1. amorphous AlSiON (39.1 at.% Al, 5.3 at.% Si, 27.8 at.% O and 27.8 at.% N): r2SCAN+rVV10 (remark: a learned potential made the glass; this method failed its lab check; its conductivities tend to be low) Allen-Feldman thermal conductivity at 300 K 1.50 W/(m K), thermal diffusivity at 300 K 0.639 mm²/s
2. amorphous Ge24Se50Te26: r2SCAN+rVV10 (remark: a learned potential made the glass; this method failed its lab check; its conductivities tend to be low) Allen-Feldman thermal conductivity at 300 K 0.126 W/(m K), thermal diffusivity at 300 K 0.105 mm²/s
3. amorphous titanium tantalum oxide (Ti0.83Ta0.17O2.085): r2SCAN+rVV10 (remark: a learned potential made the glass; this method failed its lab check; its conductivities tend to be low) Allen-Feldman thermal conductivity at 300 K 1.07 W/(m K), thermal diffusivity at 300 K 0.411 mm²/s
4. amorphous S-As-Ag (37 at.% As and 5 at.% Ag, balance S): r2SCAN+rVV10 (remark: a learned potential made the glass; this method failed its lab check; its conductivities tend to be low) Allen-Feldman thermal conductivity at 300 K 0.201 W/(m K), thermal diffusivity at 300 K 0.133 mm²/s
5. amorphous B-C-N (25 at.% C and 18 at.% N, balance B, 1.877 g/cm3): r2SCAN+rVV10 (remark: a learned potential made the glass; this method failed its lab check; its conductivities tend to be low) Allen-Feldman thermal conductivity at 300 K 1.32 W/(m K), thermal diffusivity at 300 K 0.720 mm²/s
6. amorphous Hf95Al5 oxynitride with 14% N: r2SCAN+rVV10 (remark: a learned potential made the glass; this method failed its lab check; its conductivities tend to be low) Allen-Feldman thermal conductivity at 300 K 0.859 W/(m K), thermal diffusivity at 300 K 0.337 mm²/s
7. amorphous germanium bismuth silicon oxide (Ge0.6Bi0.34Si0.06O1.83): r2SCAN+rVV10 (remark: a learned potential made the glass; this method failed its lab check; its conductivities tend to be low) Allen-Feldman thermal conductivity at 300 K 0.492 W/(m K), thermal diffusivity at 300 K 0.239 mm²/s
8. amorphous Te-Si (19 at.% Si, balance Te): r2SCAN+rVV10 (remark: a learned potential made the glass; this method failed its lab check; its conductivities tend to be low) Allen-Feldman thermal conductivity at 300 K 0.114 W/(m K), thermal diffusivity at 300 K 0.105 mm²/s
9. amorphous ITZO (Sn:Zn:In = 51:35:14): r2SCAN+rVV10 (remark: a learned potential made the glass; this method failed its lab check; its conductivities tend to be low) Allen-Feldman thermal conductivity at 300 K 0.794 W/(m K), thermal diffusivity at 300 K 0.312 mm²/s
10. amorphous Si0.38B0.12C0.5:H (8 at.% H, 2.698 g/cm3): r2SCAN+rVV10 (remark: a learned potential made the glass; this method failed its lab check; its conductivities tend to be low) Allen-Feldman thermal conductivity at 300 K 1.38 W/(m K), thermal diffusivity at 300 K 0.650 mm²/s
11. amorphous C-B (39 at.% B, balance C, 3.122 g/cm3): r2SCAN+rVV10 (remark: a learned potential made the glass; the glass is under strong stress; this method failed its lab check; its conductivities tend to be low) Allen-Feldman thermal conductivity at 300 K 2.13 W/(m K), thermal diffusivity at 300 K 0.857 mm²/s
12. amorphous hafnium zirconium yttrium oxide (Hf0.61Zr0.32Y0.07O1.965): r2SCAN+rVV10 (remark: a learned potential made the glass; this method failed its lab check; its conductivities tend to be low) Allen-Feldman thermal conductivity at 300 K 0.888 W/(m K), thermal diffusivity at 300 K 0.347 mm²/s
13. amorphous As-Te-Se (33 at.% Te and 27 at.% Se, balance As): r2SCAN+rVV10 (remark: a learned potential made the glass; this method failed its lab check; its conductivities tend to be low) Allen-Feldman thermal conductivity at 300 K 0.134 W/(m K), thermal diffusivity at 300 K 0.105 mm²/s
14. amorphous tantalum gallium barium oxide (Ta0.67Ga0.19Ba0.14O2.1): r2SCAN+rVV10 (remark: a learned potential made the glass; this method failed its lab check; its conductivities tend to be low) Allen-Feldman thermal conductivity at 300 K 0.630 W/(m K), thermal diffusivity at 300 K 0.286 mm²/s
15. amorphous In77Ga17Sn6 oxide: r2SCAN+rVV10 (remark: a learned potential made the glass; this method failed its lab check; its conductivities tend to be low) Allen-Feldman thermal conductivity at 300 K 0.813 W/(m K), thermal diffusivity at 300 K 0.322 mm²/s
16. amorphous C:H (42 at.% H, 1.944 g/cm3): r2SCAN+rVV10 (remark: a learned potential made the glass; the glass is under strong stress; this method failed its lab check; its conductivities tend to be low) Allen-Feldman thermal conductivity at 300 K 1.12 W/(m K), thermal diffusivity at 300 K 0.587 mm²/s